Computed values

compound; space group; case; functional; result
Sb2Te3; P-3m1; freestanding sheet, number of layers: 1; DFT-LDA; EA 4.57 eV
NbRhSi; Pnma; neutral silicon-on-rhodium antisite defect, 24-site supercell; hybrid DFT (HSE06); mean density of states in a window of roughly ±0.4 eV centred on E_F 0.325 states/eV per atom